First-principles data

TiRhPdGa (F-43m), on the lattice of MnRhPdGa / DFT-r2SCAN / mean distance to the nearest neighbour: 2.639 Å / mean distance from the Ti site to its 8 nearest neighbours: 2.639 Å
Hf2S5SnTe (P3m1), +4.5% biaxial strain in the (0001) plane, other dimensions held / r²SCAN+D3(BJ) / mean distance to the nearest neighbour: 2.626 Å / shortest distance from S to its first shell of neighbours: 2.548 Å / longest distance from S to its first shell of neighbours: 2.628 Å
In6TaVO8 (Pmm2), +1.6% biaxial strain in the (001) plane, other dimensions held / DFT-HSE06 / mean distance to the nearest neighbour: 2.016 Å / shortest distance from Ta to its first shell of neighbours: 1.842 Å / longest distance from Ta to its first shell of neighbours: 1.876 Å
Cd3CaO4 (Cmmm), on the lattice of Sr3CaO4 / DFT-r2SCAN / mean distance to the nearest neighbour: 2.533 Å / mean distance from the Cd site to its 6 nearest neighbours: 2.543 Å
ordered In0.5Ga0.5P0.75Sb0.25 (Cm), +3% biaxial strain in the (010) plane, other dimensions held / DFT-PBEsol / mean distance to the nearest neighbour: 2.517 Å / shortest distance from In to its first shell of neighbours: 2.538 Å / longest distance from In to its first shell of neighbours: 2.769 Å
MnNi3Co (I4mm) / DFT-r2SCAN / mean distance to the nearest neighbour: 2.431 Å / lattice constant a: 2.931 Å / lattice constant c: 13.27 Å / mean distance from the Ni site to its 8 nearest neighbours: 2.461 Å
ZrFeCo4 (F-43m), -3.6% biaxial strain in the (001) plane, other dimensions held / DFT-PBEsol / mean distance to the nearest neighbour: 2.380 Å / shortest distance from Co to its first shell of neighbours: 2.239 Å / longest distance from Co to its first shell of neighbours: 2.313 Å
BiC3LuN6 (R3), +2% biaxial strain in the (0001) plane, other dimensions held / DFT-HSE06 / mean distance to the nearest neighbour: 1.413 Å / shortest distance from N to its first shell of neighbours: 1.203 Å / longest distance from N to its first shell of neighbours: 1.245 Å